- W2C (ditungsten carbide) (space group P-31m), Ge substitutional on W (Ge(W)), chemical potentials bounded by the elemental phases or spontaneous vacancy formation, competing compounds not considered: RPBE on r2SCAN geometries (remark: not checked against measurements) solution energy of Ge under W-rich conditions, relative to bulk Ge 2.86 eV, solution energy of Ge under C-rich conditions, relative to bulk Ge 2.81 eV
- the reaction Si2H6* → SiH3SiH2* + H* on Si-terminated NiSi2(111) precovered with 5.2 CH2CHCH2 per nm², 1.15 nm² cell: RPBE//rev-vdW-DF2 (remark: the layer has a lower arrangement that the search missed; the surface itself rearranges; counts from the reactant's rearranged layer; the search may have missed a lower arrangement of the layer) transition-state energy relative to the gas-phase reactant 2.24 eV, TS energy shift, covered minus clean surface, gas-referenced 1.37 eV
- zinc-blende GaAs (space group F-43m), interstitial Ta, net spin 2 μB at charge +1 and 1 μB at charge 0: HSE06 (remark: such barriers missed their lab check, and real ones can be far lower) electron capture barrier E_b (classical, CCD, initial charge state q = +1) 0.03 eV, activation barrier for capture of an electron at charge +1, Marcus model 0.03 eV, E_b (Marcus), hole capture, q = 0 1.51 eV
- HfO2(-111) (monoclinic, clean surface), C atom (bonded to 3 H and C; one of 4 alike) of intact adsorbed Si(OEt)4, at a coverage of 0.76/nm²: PBEsol ΔSCF on r2SCAN+rVV10 geometries (remark: not checked against measurements) C 1s XPS binding-energy shift relative to C bonded to 3 H and C in gaseous TEOS -0.04 eV
- the aqueous equilibrium [Zr(OH)2(H2O)6]²⁺ + C6H6O ⇌ [Zr(C6H5O)(OH)(H2O)6]²⁺ + H2O, ligand, in any protonation state: phenolate: LC-ωPBE-D3(BJ)/SMD//B3LYP-D4 with no outer waters (remark: not checked against measurements, and ωB97M-V/SMD's mean absolute error on binding constants is 9.3 log units) log K at 25 °C 1.6
- θ-alumina, Sb(i) diffusion, path: the lowest for long-range travel along one line, charge -1: PBEsol (remark: not checked against measurements) lowest principal value of the migration dipole tensor, P_saddle − ⟨P_ground⟩ with the ground state averaged over its orientations (positive when it dilates the lattice) -3.6 eV, middle principal value of the elastic dipole difference between the transition state and the orientational average of the ground state, positive for expansion 3.5 eV, largest principal value of the saddle-point elastic dipole tensor relative to the orientationally averaged ground-state dipole tensor (positive for lattice expansion) 12.3 eV
- amorphous Si28B6P4O75 (BPSG, 3 B : 2 P : 14 Si), reaction Si-O + H2S → Si-SH + H-O of one molecule with one Si-O bond, in the cleavage product of an individual 1.62 Å Si–O bond chosen for a low-lying transition state, target Si bearing 4 O, departing O shared by 2 Si, bridging angle 144°: r2SCAN+rVV10 (remark: the glass is a bond-switching model) r(Si_attacked–O_leaving) 2.56 Å, internuclear distance r between the attacked silicon and the sulfur of the attacking molecule 2.11 Å, distance between the S of the molecule and the transferred H 3.57 Å, d(O_leaving–H_transferred) 0.97 Å
- TiO2 (space group P42/mnm), rutile-type structure, in shear on (110) along [001], other stresses relaxed: RPBE (remark: not checked against measurements; in r2SCAN an instability sets in before the peak) engineering shear strain at peak shear stress 22.9 %
- β-Si3N4(0001) with 6.0 NH2/nm² and 6.0 NH/nm², band of the antisymmetric C-H stretch of CH3 bonded to N (the higher in wavenumber of 2 such; 2 modes per cell) at the reacting site before the step N-Hf(NH2)(NMe2)2* + NH3 → N-Hf(NH2)2(NMe2)* + HNMe2 (earlier: Hf(NMe2)4 binds at N-H and loses NMe2 as HNMe2, then NH3 replaces the grafted group's NMe2 with NH2, releasing HNMe2), in-plane cell area of 1.5 nm²: PBEsol (remark: not checked against measurements; rough, from few k-points) I_IR per cell (in-plane, x + y) 33 km/mol
- the reaction MoO2Cl2* + Al* → MoO2Cl* + AlCl* on Mo(321) precovered with 5.4 Al per nm², 1.11 nm² cell: rev-vdW-DF2 (remark: this method missed its lab check on clean surfaces' barriers; it may split as it lands) reaction barrier referenced to the separately adsorbed reactants 0.41 eV
- initially clean TiN(100) in which N is replaced by 3 F, 1.4 per square nanometre, recoil ejection of F from the surface, single trajectory, F bonded to 5 Ti atoms of the slab and 2.01 Å lower than the highest atom, given 9.946 eV of kinetic energy along the outward normal, 0.71 nm² supercell, T = 0 K: r2SCAN molecular dynamics out-of-plane kinetic energy of the fluorine atom at 5.41 fs 9.45 eV, out-of-plane kinetic energy of the fluorine atom at 11.08 fs 8.00 eV, out-of-plane kinetic energy of the fluorine atom at 16.33 fs 6.15 eV, out-of-plane kinetic energy of the fluorine atom at 23.67 fs 4.47 eV, out-of-plane kinetic energy of the fluorine atom at 32.08 fs 3.55 eV, out-of-plane kinetic energy of the fluorine atom at 39.88 fs 2.91 eV
- clean GaN(10-10) surface, C atom (bonded to 3 H and N; one of 2 alike) of intact adsorbed HNMe2, at a coverage of 1.01/nm²: PBEsol ΔSCF on r2SCAN+rVV10 geometries (remark: its lab check passed, but had no case like this) E_B(C 1s) (adsorbate-free surface E_vac = 0, calibrated to one experimental line) 291.40 eV
- TiAlN2 (space group I41/amd), Os at an interstitial site (Os(i)), chemically ordered alloy: r2SCAN QTAIM atomic charge q(Os) -0.79 e, μ(Os) 0.01 μB, relaxation volume ΔV_rel 28.4 Å3, closest Os-N contact 1.93 Å, closest Os-Al contact 2.16 Å, closest Os-Ti contact 2.34 Å
- N on O's site in amorphous Ga-Zn oxide (Ga:Zn = 1:2), mean over sites, Fermi level at the conduction band minimum, against ½N2 and ½O2: HSE06 (remark: a learned potential made the glass; not checked against measurements, and a related check on crystals missed; a single hole may be bound too weakly) E_f (q = 0) 4.59 eV
- amorphous In-Ga-Zn-O (In:Ga:Zn = 3:1:2), O atom (bonded to 2 In and 1 Zn; 2.80 Å from the defect) at an O vacancy holding one H (charge -1; as H on metal; the missing O was bonded to 1 In and 3 Zn; nearest metals Zn at 1.7 Å, Zn at 1.9 Å, In at 2.0 Å, Zn at 2.1 Å and Zn at 3.3 Å): r2SCAN (remark: not checked against measurements; a learned potential made the glass; it may ionize in a larger cell; metals trap two of the electrons, and in HSE06 such forms are almost never as stable as charge +1; without the cell's charged background, about 0.2 eV higher per unit of positive charge; with the core hole its sign may differ) O 1s BE shift (initial state only) vs. mean O BE of the defect-free film 0.05 eV, initial-state O 1s core-level binding energy shift relative to the same atom in the defect-free structure -0.06 eV
- α-quartz silica (space group P3221), Hg substitutional on Si (Hg(Si)), charge -1, spin 1/2, about C2 symmetry, nucleus: O with 1 Si at 1.59 Å and 1 Hg at 1.98 Å, 1.98 Å from the atom with the most spin, mean of 2 alike: HSE06 ¹⁷O principal hyperfine coupling constant (smallest in magnitude) 8.42 MHz, intermediate-magnitude principal value of the ¹⁷O hyperfine tensor 9.13 MHz, ¹⁷O principal hyperfine coupling constant (largest in magnitude) -58.0 MHz, core-polarisation term of the isotropic ¹⁷O HFCC 18.0 MHz
- amorphous In-Ga-Zn-O (In:Ga:Zn = 1:1:4), O atom (bonded to 2 In and 2 Zn; 2.98 Å from the defect) at an O vacancy with one H 3.6 Å away (charge -1; as H on metal; the missing O was bonded to 2 In and 2 Zn; the metals nearest to the vacant site are In at 1.8 Å, In at 2.1 Å, Zn at 2.3 Å, Zn at 2.4 Å and In at 3.5 Å): r2SCAN (remark: not checked against measurements; a learned potential made the glass; it may ionize in a larger cell; metals trap two of the electrons, and in HSE06 such forms are almost never as stable as charge +1; without the cell's charged background, about 0.2 eV higher per unit of positive charge; with the core hole its sign may differ) O 1s BE shift (initial state only) vs. mean O BE of the defect-free film -0.56 eV, initial-state O 1s core-level binding energy shift relative to the same atom in the defect-free structure 0.09 eV
- Ru (ruthenium) (space group Fm-3m), (110)[1-10] shear loading, all other σ_ij = 0: RPBE (remark: past the first instability in r2SCAN) true shear stress at a shear strain of 29.8% 24.9 GPa, true shear stress at a shear strain of 31.5% 22.2 GPa
- Re adatom on single-layer 1T-SnS2: r2SCAN+rVV10 (remark: a lower site may have been missed) minimum adatom–S distance at the TS of the lowest-barrier hop 2.20 Å, height h at the TS of the most favorable hop, above the top atom of the clean surface 1.02 Å, Bader charge at the transition state of the lowest-barrier hop 0.91 e, Hirshfeld spin moment (absolute value) of the diffusing adatom at the top of the lowest hopping barrier 0.89 μB
- thermal atomic layer deposition of copper on Cu(111) from Cu(hfac)(cod) and NH3, dosed in that order, doses: 10 Pa for 2 s then 100 Pa for 10 s, with 5 s purges, cod: 1,5-cyclooctadiene, hfac: hexafluoroacetylacetonate: a mean-field microkinetic model on optB88-vdW//rev-vdW-DF2 (worse than guessing on published processes) (remark: this model missed its lab check; the precursor already loosens a ligand as it lands; the model has no sink for the precursor's carbon, so any that stays limits growth; saturation is unsure, as dense layers rebuild the surface; unlimited, CVD-like growth from an endless supply of gas, with solid C favoured; not yet steady) net Cu gain per ALD cycle at a substrate temperature of 200 °C 0.18 atoms/nm²
- clean Si(100)-p(2×2) with buckled dimers, one impact of a neutral 25 eV F atom, perpendicular impact, aimed 1.79 Å laterally from a surface Si at the very top and 0.84 Å from a deeper Si 1.4 Å beneath the top, 0 K slab, at the instant of greatest force on the projectile: r2SCAN molecular dynamics (remark: one trajectory, not a mean) force F exerted on the projectile 42.1 eV/Å, r_NN(projectile–Si) 1.22 Å, instantaneous penetration depth of the projectile from the topmost host atom (negative above it) 0.77 Å, kinetic energy (KE) of the impinging particle 16.98 eV
- CoAl (cobalt aluminide) (space group Pm-3m), V_Co–Br complex, Br adjacent to 8 Al and 6 Co, including the cost of creating the vacancy, HBr as Br source with H2 as by-product, elemental reservoir for the removed Co: r2SCAN (remark: not checked against measurements; run without spin, though r2SCAN would give the crystal moments) heat of solution without zero-point correction 6.70 eV, ZPE-corrected solution energy 6.70 eV
- a-In-Ga-O (cation ratio In:Ga = 1:1), In atom (bonded to 4 O; 3.32 Å from the defect) at an O vacancy with one H 2.1 Å away (charge -1; as H on metal; the missing O was bonded to 1 In and 2 Ga; the metals nearest to the vacant site are Ga at 1.4 Å, In at 1.7 Å, Ga at 2.5 Å, Ga at 3.4 Å and Ga at 3.4 Å): LAK on r2SCAN geometries (remark: such values missed their lab check, which had only other elements; a learned potential made the glass; the structure isn't a minimum in HSE06; metals trap two of the electrons, and in HSE06 such forms are almost never as stable as charge +1) QCC C_Q for In-115 -349 MHz
- cubic indium phosphide (space group F-43m), Si–vacancy defect pair (Si(In)–V(In)), charge -1, spin 1/2, about C1 symmetry, nucleus: P with 4 In at 2.56 to 2.60 Å, 4.05 Å from the atom with the most spin: HSE06 Voronoi atomic spin population ρ 0.040 electrons, integrated s spin density inside the atomic PAW sphere 0.002 electrons, l = 1 component of the spin population in the atom's PAW sphere 0.023 electrons